DFT results

NpSe3 (Pm-3n, cubic) was studied in DFT-PBEsol, where its f-electron excitation energy to the unoccupied bands in the Hubbard-I approximation equals 0.5 eV. EuIK2O6 (Fm-3m, cubic) was studied in DFT-PBEsol, where its f-electron excitation energy to the unoccupied bands in the Hubbard-I approximation equals 7.3 eV. Within DFT-PBEsol, Sm3TlC (Pm-3m) is found to have a f-electron excitation energy to the unoccupied bands in the Hubbard-I approximation of 5.2 eV. Mg3Tm (P63/mmc, hexagonal) was studied in DFT-PBEsol, where its f-electron excitation energy to the unoccupied bands in the Hubbard-I approximation equals 4.9 eV. Within DFT-PBEsol, Cu4La13Mg4Sm3 (R3m, rhombohedral) is found to have a f-electron excitation energy to the unoccupied bands in the Hubbard-I approximation of 5.4 eV. UFe2SiC (Cmcm) was studied in DFT-PBEsol, where its f-electron excitation energy to the unoccupied bands in the Hubbard-I approximation equals 2.8 eV. SSbU (P4/nmm, tetragonal) was studied in DFT-PBEsol, where its f-electron excitation energy to the unoccupied bands in the Hubbard-I approximation equals 1.2 eV. BiPoSm (P4/nmm, tetragonal) was studied in DFT-PBEsol, where its f-electron excitation energy to the unoccupied bands in the Hubbard-I approximation equals 6.4 eV. ordered SmMg1.5Cd0.5 (P-3m1, trigonal) was studied in DFT-PBEsol, where its f-electron excitation energy to the unoccupied bands in the Hubbard-I approximation equals 5.5 eV. EuLaO2S (P3m1, trigonal) was studied in DFT-PBEsol, where its f-electron excitation energy to the unoccupied bands in the Hubbard-I approximation equals 8.0 eV. La2YbO4I (P4/mmm) was studied in DFT-PBEsol, where its f-electron excitation energy to the unoccupied bands in the Hubbard-I approximation equals 8.1 eV. Within DFT-PBEsol, Cs2NaCeI6 (Fm-3m) is found to have a f-electron excitation energy to the unoccupied bands in the Hubbard-I approximation of 3.6 eV. Within DFT-PBEsol, CSbSm3 (Pm-3m, cubic) is found to have a f-electron excitation energy to the unoccupied bands in the Hubbard-I approximation of 5.4 eV. Within DFT-PBEsol, AsEuO4 (Cmcm, orthorhombic) is found to have a f-electron excitation energy to the unoccupied bands in the Hubbard-I approximation of 8.6 eV. BEuO3 (P212121, orthorhombic) was studied in DFT-PBEsol, where its f-electron excitation energy to the unoccupied bands in the Hubbard-I approximation equals 8.4 eV. Sm7Hg6Si2 (I4/mmm) was studied in DFT-PBEsol, where its f-electron excitation energy to the unoccupied bands in the Hubbard-I approximation equals 5.4 eV.